First-principles data

According to r2SCAN+rVV10//rev-vdW-DF2, Rh(acac)(cod) adsorbed on Rh(111) precovered with 10.2 Si per nm² (1.57 nm² cell, acac: acetylacetonate, cod: 1,5-cyclooctadiene) (remark: the same calculation in rev-vdW-DF2 missed its lab check on clean surfaces; a bond is so stretched that an adsorbate may be little more than its pieces; an adsorbed state may be short-lived; the slab's lower magnetic state isn't used; it binds differently on the clean surface) has an adsorption energy penalty vs. the clean surface (positive = weaker binding) of -0.91 eV. At the rev-vdW-DF2 level, NH2NH adsorbed on Ru(0001) precovered with 0.6 cymene per nm² (1.59 nm² cell, cymene: p-cymene) (remark: this method missed its lab check on clean surfaces; the clean surface's cell may differ in width) shows an adsorption energy penalty vs. the clean surface (positive = weaker binding) of 0.17 eV. At the optB88-vdW//rev-vdW-DF2 level, Al(CH₃)₃ on F-precovered Mo(110) (7.1 F/nm²) (simulation cell of 1.12 nm² in the surface plane) (remark: the same calculation in rev-vdW-DF2 missed its lab check on clean surfaces; the layer rearranges into a higher form than its reference, and a lower one may exist; an adsorbed state may be short-lived) shows an adsorption energy penalty vs. the clean surface (positive = weaker binding) of 0.42 eV.